Calculated properties

PET-OMat-S+D3(BJ) (machine-learned potential) gives AlGa2InP4(11-20) (P3m1) (5.9 Å thick film) a surface energy of 0.91 J/m².
DFT-HSE06 predicts that GeSi3C3Sn(010) (Amm2) (17.2 Å thick film) (remark: doubtful: it includes the strain energy of another functional's geometry) has a surface energy of 1.56 J/m².
DFT-r2SCAN gives AgCo(11-20) (P3m1) (6.7 Å thick film) a surface energy of 1.22 J/m².
MACE-MPA-0 (machine-learned potential) predicts that AlFeRuTi(110) (F-43m) (8.4 Å thick film) has a surface energy of 2.24 J/m².
optB86b-vdW predicts that the (010) surface of MoCr (Cmmm) (8.5 Å film) (remark: doubtful: it includes the strain energy of another functional's geometry) has a surface energy of 3.12 J/m².
DFT-HSE06 gives InPd2Mg3(110) (P4/mmm) (4.4 Å thick film) (remark: doubtful: it includes the strain energy of another functional's geometry) a surface energy of 0.97 J/m².
DFT-HSE06 predicts that MgBa2SeO6(110) (Fm-3m) (5.6 Å thick film) has a surface energy of 1.11 J/m².
DFT (LDA) gives GaAuMg2Sr(100) (I4mm) (6.6 Å thick film) (remark: doubtful: it includes the strain energy of another functional's geometry) a surface energy of 0.90 J/m².
DFT-PBEsol predicts that Al5Ir4Nb(110) (P4/mmm) (4.2 Å thick film) has a surface energy of 2.25 J/m².
CHGNet 0.3.0 (machine-learned potential) predicts that copper(III) oxide(110) (Fdd2) (3.7 Å thick film) has a surface energy of 1.10 J/m².
DFT-HSE06 gives the (100) surface of La2ScTe2S2 (I4/mmm) (11.9 Å film) (remark: doubtful: it includes the strain energy of another functional's geometry) a surface energy of 0.45 J/m².
DFT-r2SCAN predicts that Mo3W2Ta3(100) (Immm) (4.8 Å thick film) has a surface energy of 3.71 J/m².